MnAt2O6 (P21) was studied in r2SCAN+U, where its hole mass (along c) equals 1.3 m_e, its hole mass (along b) equals 3.3 m_e and its hole mass (along a) equals 5.7 m_e.
LaPO<sub>4</sub> (lanthanum(III) phosphate) (I4<sub>1</sub>/amd) was studied in r²SCAN, where its hole mass (in the ab plane) equals 2.9 m_e and its hole mass (along c) equals 7.6 m_e.
Within r2SCAN+rVV10, SF<sub>6</sub> (sulfur(VI) fluoride) (C2/m) is found to have a hole mass (along b) of 14 m_e and a hole mass (normal to the ab plane) of 33 m_e.
Within r2SCAN+U, CsCrTiF<sub>6</sub> (C2) is found to have a hole mass (at 8° from the normal to the ab plane) of 7.1 m_e, a hole mass (along b) of 7.3 m_e and a hole mass (at 8° from a) of 41 m_e.
K<sub>5</sub>H<sub>4</sub>Cl (R-3m) was studied in r²SCAN, where its hole mass (in the ab plane) equals 7.5 m_e and its hole mass (along c) equals 45 m_e.
K<sub>3</sub>Se<sub>2</sub>S (P-62m) was studied in r2SCAN+rVV10, where its hole mass (in the ab plane) equals 3.5 m_e and its hole mass (along c) equals 0.95 m_e.
Tl<sub>2</sub>ScIO<sub>8</sub> (Cmmm) was studied in r²SCAN, where its hole mass (along a) equals 0.43 m_e and its hole mass (along c) equals 1.6 m_e.
Within r2SCAN+rVV10, LaPtI (P-3m1) is found to have a hole mass (in the ab plane) of 2.4 m_e and a hole mass (along c) of 0.56 m_e.
perovskite strontium hafnium sulfide (Pnma) was studied in r²SCAN, where its hole mass (along b) equals 0.50 m_e, its hole mass (along c) equals 0.76 m_e and its hole mass (along a) equals 0.88 m_e.
Sr<sub>2</sub>CeThAs<sub>4</sub> (P2/m) was studied in r2SCAN+rVV10, where its hole mass (along b) equals 0.71 m_e, its hole mass (at 9° from the normal to the bc plane) equals 0.82 m_e and its hole mass (at 9° from c) equals 1.2 m_e.
Within r²SCAN, Pb<sub>2</sub>CrO<sub>4</sub>(TeO<sub>3</sub>) (P2<sub>1</sub>/c) is found to have a hole mass (at 10° from a) of 0.88 m_e, a hole mass (at 10° from the normal to the ab plane) of 2.5 m_e and a hole mass (along b) of 3.2 m_e.
Cs<sub>3</sub>Np<sub>3</sub>ZrSe<sub>8</sub> (R-3m) was studied in r2SCAN+rVV10, where its hole mass (in the ab plane) equals 0.78 m_e and its hole mass (along c) equals 30 m_e.
Hf<sub>3</sub>Ni<sub>4</sub>Sb<sub>2</sub>As<sub>2</sub> (I-42m) was studied in r²SCAN, where its hole mass (in the ab plane) equals 0.85 m_e and its hole mass (along c) equals 0.89 m_e.
Within r²SCAN, K<sub>9</sub>Y<sub>3</sub>Si<sub>12</sub>O<sub>32</sub>F<sub>2</sub> (P-1) is found to have a hole mass (at 3° from a) of 5.5 m_e and a hole mass (at 4° from the normal to the ac plane) of 38 m_e.
FrGaO2 (Ima2) was studied in r²SCAN, where its hole mass (along a) equals 1.6 m_e, its hole mass (along b) equals 7.4 m_e and its hole mass (along c) equals 15 m_e.
Within r2SCAN+rVV10, Tl₃Ac₂UTe₆ (C2/m) is found to have a hole mass (at 8° from a) of 17 m_e and a hole mass (along b) of 36 m_e.
ZnPtTeO<sub>6</sub> (P4<sub>2</sub>nm) was studied in r²SCAN, where its hole mass (in the ab plane) equals 5.2 m_e and its hole mass (along c) equals 4.8 m_e.
Sr<sub>2</sub>AsI (R-3m) was studied in r2SCAN+rVV10, where its hole mass (in the ab plane) equals 2.3 m_e and its hole mass (along c) equals 3.4 m_e.
Within r2SCAN+rVV10, C16H13BrN2O3 (Cc) is found to have a hole mass (along b) of 3.6 m_e.
Within r²SCAN, LaAlS<sub>3</sub> (P2<sub>1</sub>/c) is found to have a hole mass (at 5° from [101]) of 1.0 m_e, a hole mass (along [10−1]) of 3.0 m_e and a hole mass (along b) of 4.9 m_e.
Within r²SCAN, RbPdRhF<sub>6</sub> (Imma) is found to have a hole mass (along a) of 3.4 m_e, a hole mass (along c) of 14 m_e and a hole mass (along b) of 28 m_e.
Within r2SCAN+U, Sn<sub>2</sub>MoO<sub>6</sub> (P321) is found to have a hole mass (in the ab plane) of 8.6 m_e and a hole mass (along c) of 24 m_e.
Within r2SCAN+rVV10, C<sub>5</sub>H<sub>13</sub>KN<sub>2</sub>O<sub>9</sub>P<sub>2</sub> (P-1) is found to have a hole mass (at 2° from a) of 2.7 m_e and a hole mass (at 4° from the normal to the ab plane) of 27 m_e.
Within r²SCAN, LaMoB<sub>4</sub> (Pbam) is found to have a hole mass (along c) of 0.39 m_e, a hole mass (along a) of 0.67 m_e and a hole mass (along b) of 1.4 m_e.